Computed values

## gaseous Fe(CO)3(NCMe)⁻, doublet, anion of: (acetonitrile)tricarbonyliron
ωB97M-V//ωB97X-D3(BJ) results
quartet–doublet electronic energy gap (E<sub>Q</sub> − E<sub>D</sub>): 0.36 eV

## aqueous complex formation ([Zn(H<sub>2</sub>O)<sub>6</sub>]^2+ + HPO<sub>4</sub>^2- = [Zn(HPO<sub>4</sub>)(H<sub>2</sub>O)<sub>5</sub>] + H<sub>2</sub>O), ligand, in any protonation state: phosphate
PBE0-D3(BJ)/SMD//B3LYP-D4 with 12 explicit outer waters results
remark: the same calculation in ωB97M-V/SMD missed its lab check; the method's mean absolute error on like measurements is 2.2 log units
binding constant expressed as log10 K at 25 °C: 6.0

## TaN (tantalum nitride) (P-6m2), unsupported (10-10) film with a thickness of 0.76 nm, made, thickness: 6 atomic layers, surfaces: nonequivalent, top termination: Ta
RPBE on rescaled r2SCAN geometries results
electronic density of states at the Fermi energy, N(E<sub>F</sub>): 0.343 states/(eV atom)

## H<sub>2</sub>S on the bare (010) surface of orthorhombic NiSi (Pnma, b the shortest lattice parameter), not dissociated, surface concentration 0.89E14 cm-2
RPA@PBEsol//r2SCAN+rVV10 results
remark: not checked against measurements; the thin slab distorts; the surface is metastable, as it has a lower form; at best metastable, as a reacted form is lower in r2SCAN+rVV10; a bond of the surface opens
binding energy to the surface (negative if bound): -0.67 eV

## Ti(CH3CH(CH3)O)2 adsorbed on Al-terminated γ-TiAl(110)
rev-vdW-DF2 results
nearest-neighbor distance from adsorbate Ti to surface Ti: 2.60 Å
shortest Ti-Al distance (adsorbate Ti, surface Al): 2.79 Å
shortest O-Al distance (adsorbate O, surface Al): 1.92 Å
adsorbate C–C bond length: 1.52 Å
titanium–oxygen bond length in the adsorbate: 1.98 Å
carbon–oxygen bond length in the adsorbate: 1.45 Å

## Sn_Ga near the a-HfO<sub>2</sub>/a-InGa<sub>3</sub>Zn<sub>2</sub>O<sub>8</sub> interface, a-InGa<sub>3</sub>Zn<sub>2</sub>O<sub>8</sub> side of interface 1, d = 2.6 Å
DFT-r2SCAN results
remark: one site in one model; shallow levels aren't counted
stable charge q between the valence and conduction band edges of a-InGa<sub>3</sub>Zn<sub>2</sub>O<sub>8</sub>: 1 e

## amorphous InGaZnO<sub>4</sub>, O atom (bonded to 3 Ga at 1.87 to 1.93 Å), defect-free, melt-quenched sample 3
r2SCAN with semicore states results
remark: such values missed their lab check; a learned potential made the glass
C_Q(¹⁷O): 5.22 MHz

## substitutional Zn at the Co site 0.9 Å below the Co/Si-terminated CoSi(100) surface, Zn shifts off the site during geometry optimization
rev-vdW-DF2 results
remark: this method missed its lab check on pure metals; the clean slab may be magnetic
substitution energy ΔE<sub>sub</sub> (Zn source: solid Zn, Co sink: bulk ferromagnetic Co): 0.91 eV